Simulation summary

Calculations on TlSrMnCl₅ (space group C2/c) with r2SCAN+U+rVV10 yield a mean Bader basin volume (Tl) of 33.7 Å³, a mean Bader basin volume (Sr) of 18.8 Å³, a mean Bader basin volume (Mn) of 14.3 Å³ and a mean Bader basin volume (Cl) of 36.0 Å³.
With r²SCAN, we obtain for Ta2VMn3 (space group P4/mmm) an electrons per atom (filled shells, Ta 5d) of 4.0, a band centre from the Fermi level (filled shells, Ta 5d) of -2.91 eV, an electrons per atom (filled shells, V 3d) of 3.9, a band centre from the Fermi level (filled shells, V 3d) of -2.21 eV, an electrons per atom (filled shells, Mn 3d) of 6.0 and a band centre from the Fermi level (filled shells, Mn 3d) of -1.94 eV.
With r2SCAN+rVV10, we obtain for Yb₂Te₅O₁₃ (space group P1̄) a sizes of spin moments (with spin-orbit coupling, Yb) of 0.86 μB.
Calculations on Zr3Ni2IrAl3 (space group P-62m) with r²SCAN yield an interband ε2 (3 eV) of 14 and an interband ε2 (5 eV) of 9.5.
Calculations on C14H12N4O3S (space group P21) with r2SCAN+rVV10 yield a nearest neighbours (H–N) of 1.02 Å, a nearest neighbours (C–H) of 1.08 Å, a nearest neighbours (O–N) of 1.22 Å, a nearest neighbours (C–N) of 1.31 Å, a nearest neighbours (C–C) of 1.38 Å and a nearest neighbours (O–S) of 1.49 Å.
Calculations on Au3SbS3 (space group P21/c) with r2SCAN+rVV10 yield an electrons per atom (filled shells, Au 5d) of 9.6, a band centre from the valence band top (filled shells, Au 5d) of -3.63 eV, an electrons per atom (filled shells, Sb 5s) of 1.8, a band centre from the valence band top (filled shells, Sb 5s) of -8.73 eV, an electrons per atom (filled shells, Sb 5p) of 2.5 and an electrons per atom (filled shells, S 3p) of 4.6.
With r²SCAN, we obtain for InVO4 (space group Cmcm) a hole mass (along a) of 1.4 m_e, a hole mass (along b) of 2.2 m_e and a hole mass (along c) of 2.3 m_e.
With r2SCAN+rVV10, we obtain for Y₆FeBr₁₀ (space group P1̄) a formation energy of -1.73 eV/atom.
With r²SCAN, we obtain for AcPuO4(OH)2 (space group P-1) an electron density of states mass of 9.1 m_e, an effective density of conduction states at 300 K of 6.9e+20 per cm³, a distance to the next conduction band of its spin of 0.05 eV, a hole mass of 12 m_e, a hole density of states mass of 10 m_e and an effective density of valence states at 300 K of 8.2e+20 per cm³.
Calculations on TbPSe₄ (space group P1̄) with r2SCAN+rVV10 yield an electron mass (at 8° from [110]) of 0.52 m_e, an electron mass (at 17° from [1−10]) of 0.65 m_e and an electron mass (at 18° from c) of 2.3 m_e.
With r²SCAN, we obtain for TiNbAuAl (space group Pmmm) a mean Bader charge (Ti) of 1.23 e, a mean Bader charge (Nb) of 0.31 e, a mean Bader charge (Au) of -2.13 e and a mean Bader charge (Al) of 0.60 e.
Calculations on Y₃HfAl₈ (space group R3m) with r²SCAN yield a shear modulus of 77.4 GPa, a Young's modulus of 182 GPa, a Poisson ratio of 0.18, a density of 4.73 g/cm³, a hydrostatic bulk modulus of 94.4 GPa and a universal anisotropy index of 0.05.
Calculations on Sr₆In₅ (space group Immm) with r²SCAN yield an electrons per atom (filled shells, In 5s) of 1.7, a band centre from the Fermi level (filled shells, In 5s) of -5.14 eV, an electrons per atom (filled shells, In 5p) of 2.8 and a band centre from the Fermi level (filled shells, In 5p) of -1.17 eV.
With r²SCAN, we obtain for ScMg₂Bi (space group P4/mmm) an interband ε2 (0.5 eV) of 47, an interband ε2 (0.75 eV) of 22, an interband ε2 (1 eV) of 18, an interband ε2 (1.25 eV) of 17, an interband ε2 (1.5 eV) of 15 and an interband ε2 (2 eV) of 16.
With r2SCAN+rVV10, we obtain for CsHfCl₁₄ (space group P1) a hole mass (at 11° from b) of 7.3 m_e, a hole mass (at 20° from a) of 21 m_e and a hole mass (at 7° from the normal to the ab plane) of 48 m_e.
Calculations on YMg₅Ir₂ (space group Immm) with r²SCAN yield a states at the Fermi level of 0.37 per eV per atom.
With r²SCAN, we obtain for Au₄In₃Sn₃ (space group Cm) a width of hyperbolic range of 0.00 eV and a mean interband ε2 from 800 to 2500 nm of 57.
Calculations on Dy₂GeBr₂ (space group P3̄m1) with HSE06 (remark: 4f levels left out) yield a computed band gap of 0.41 eV.
Calculations on TaNb4Ir5 (space group P4/mmm) with r²SCAN yield an interband ε2 (0.5 eV) of 38, an interband ε2 (0.75 eV) of 24, an interband ε2 (1 eV) of 14, an interband ε2 (1.25 eV) of 6.8, an interband ε2 (1.5 eV) of 6.1 and an interband ε2 (2 eV) of 23.
With HSE06, we obtain for Cs₂CaMnF₆ (space group Fm3̄m) a computed band gap of 5.98 eV.
Calculations on K₂ZnHfO₄ (space group I4̄) with r²SCAN yield a cohesive energy with spin-orbit coupling of 4.96 eV/atom.
Calculations on Sc5ON4 (space group Immm) with r²SCAN yield a mean Bader basin volume (Sc) of 8.8 Å³, a mean Bader basin volume (O) of 12.7 Å³ and a mean Bader basin volume (N) of 14.0 Å³.
With r²SCAN, we obtain for YNi₄Zn₂ (space group I4/mmm) a resistivity times mean free path along worst axis of 17.0 ×10⁻¹⁶ Ω m².
With r2SCAN+rVV10, we obtain for KAlTe₂ (space group I4/mcm) an electron density of states mass of 0.35 m_e, an effective density of conduction states at 300 K of 5.2e+18 per cm³, a distance to the next conduction band of 1.57 eV, a hole mass of 0.67 m_e, a hole density of states mass of 2.2 m_e and an effective density of valence states at 300 K of 8.1e+19 per cm³.
With r2SCAN+rVV10, we obtain for BaCuSb₂ (space group P4/nmm) a unscreened plasma energy of free electrons of 4.81 eV, a least unscreened plasma energy over polarisations of 1.07 eV, a lowest plasmon of 2.24 eV, a width of clear window above plasmon of 0.00 eV, a sunlight absorbed by an opaque piece of 46 % and a daylight through a 10 nm film of 61 %.
With r2SCAN+rVV10, we obtain for Ca2GeSe4 (space group Ama2) an electron density of states mass of 0.44 m_e, an effective density of conduction states at 300 K of 7.4e+18 per cm³, a distance to the next conduction band of 0.72 eV, a hole mass of 1.1 m_e, a hole density of states mass of 1.8 m_e and an effective density of valence states at 300 K of 6.3e+19 per cm³.
With r²SCAN, we obtain for Co₂PdPt₃ (space group P3̄m1) a sizes of spin moments (with spin-orbit coupling, Co) of 2.18 μB, a sizes of spin moments (with spin-orbit coupling, Pd) of 0.17 μB and a sizes of spin moments (with spin-orbit coupling, Pt) of 0.23 μB.
With r²SCAN, we obtain for Sc₃Ga₂Al₄ (space group C2/m) a states at the Fermi level of 0.38 per eV per atom.
With r²SCAN, we obtain for Sr₂Pd₃Sb (space group R3̄m) a colour CIELAB (L*) of 78, a colour CIELAB (a*) of -3, a colour CIELAB (b*) of 6 and a colour CIELAB (C*) of 6.
Calculations on Y5Pd2Ga4 (space group Pbam) with r²SCAN yield a formation energy of -0.77 eV/atom.
Calculations on YMgAg (space group Pnma) with r²SCAN yield a field gradient Vzz (Y) of 4.76 ×10²¹ V/m², a field gradient's asymmetry (Y) of 0.00, a field gradient Vzz (Mg) of 0.64 ×10²¹ V/m², a field gradient's asymmetry (Mg) of 0.49, a quadrupole coupling size (Mg) of 3.07 MHz and a highest NQR line (Mg) of 0.884 MHz.
With r²SCAN, we obtain for CaLaPdAg (space group F-43m) a states at the Fermi level of 0.65 per eV per atom.